crystal	space group	case	functional	remark	result
Ga2Te3 (gallium(III) telluride)	Cc	-	r2SCAN+rVV10	-	shear modulus 20 GPa; tensile modulus 49 GPa
AlO5ScTi	Amm2	-	HSE06	-	theoretical smallest direct gap 4.75 eV
Ir3Zn2Al	P-3m1	spin-orbit: if heavy	the Boltzmann equation for a metal (r2SCAN, scaled by Ziman's formula, with PBEsol's spin-orbit correction)	-	electrical resistivity due to phonon scattering at 77 K in the Ziman approximation, using r2SCAN with any correction for spin-orbit interaction 1.10 uOhm cm
AgPt2Sn3Th2Tm	P3m1	carriers: holes	PBEsol, with HSE06's band energies	not converged	hole mobility μh along the tetragonal, trigonal or hexagonal c axis 220 cm²/Vs
B6Ti5	Cmmm	-	r2SCAN	-	bulk modulus B0 226 GPa
K2Ge2S5·H2O	P1	-	HSE06	-	theoretical energy band gap 3.9 eV
BiNd2Te4	Imma	-	r2SCAN+rVV10	-	transparency bandwidth above the lowest plasmon energy 0.00 eV; width of the energy window where the principal components of Re ε differ in sign 0.33 eV; chroma C* 3; lightness in CIE L*a*b* colour space 65; a* -3; CIELAB b* 2
GeSc5Te4	I4/m	(001) slab	r2SCAN	-	work function 3.4 eV
Ac2O3 (actinium oxide)	C2/m	(20-1) slab	PBEsol	-	γ_surf 0.8 J/m2
ScSiSe	P4/nmm	-	PBEsol	-	average volume per atom 18 Å³/atom
Ba2NNa3	P-3m1	-	r2SCAN	-	enthalpy of formation -0.3 eV per atom
BCo2Ni	Pnma	(101) slab	r2SCAN	-	work function 4.7 eV
BCuF5	P2_1/c	-	harmonic phonons (r2SCAN+U+rVV10, with PBEsol+U's Born charges)	-	lowest ω_opt(Γ) (r2SCAN+U, < 0 if imaginary) 44 1/cm; ω_max(Γ) (r2SCAN+U, no LO-TO splitting) 1181 1/cm; min ωph(q) over cell-doubling q (r2SCAN+U, < 0 if imaginary) 25 1/cm; imaginary soft-mode frequency from r2SCAN with a Hubbard U correction (most negative value, 0 if none) 0 1/cm; maximum phonon frequency ω_max calculated with r²SCAN+U 1248 1/cm; average vibrational frequency from r2SCAN with a Hubbard U correction 413 1/cm
AgAlHg2Te4	I-42m	-	HSE06	-	theoretical energy band gap 1.0 eV
BiLa8P6S	Fm-3m	-	PBEsol	-	bulk modulus B0 76 GPa
CuSbSeTe	Pnma	-	HSE06+D3	-	net magnetic moment μ 0.0 μ_B/atom
CaN5OTa3	Iba2	-	HSE06	-	net magnetic moment μ 0.0 μ_B/atom
β-chromium phosphate	-	-	r2SCAN+U	-	theoretical smallest direct gap 2.92 eV
TiZr	P-6m2	-	r2SCAN	-	square root of the Fermi-surface average of v_F² 2.56 10⁵ m/s; plasma frequency along the a axis 2.83 eV; plasma frequency along the b axis 2.83 eV; unscreened plasma frequency along c 2.57 eV
TcW3	Fm-3m	(331) slab	r2SCAN	-	γ_surf 3.4 J/m2
Li2NO15Sb8ScZr	C2	-	HSE06	-	theoretical energy band gap 3.1 eV
SnTe3Tl4	I4/mcm	-	r2SCAN+rVV10	-	net magnetic moment μ 0.0 μ_B/atom
GaN4PSi	R-3	-	r2SCAN	-	shear modulus 112 GPa; tensile modulus 290 GPa
CoNb4Si	P4/mcc	spin-orbit: if heavy	r2SCAN	-	logarithmic average phonon frequency ω_log in r2SCAN, including any spin-orbit correction 19.0 meV; clean-limit London penetration depth (r2SCAN, with any spin-orbit correction) 95 nm; clean-limit coherence length (r2SCAN, with any SOC correction) 27 nm; r2SCAN Fermi-surface spread of the superconducting gap Δk, including any spin-orbit correction 33 %; λ × mean-squared phonon energy from r2SCAN (SOC correction included, if any) 337 meV²; thermodynamic critical magnetic field at 0 K 97 mT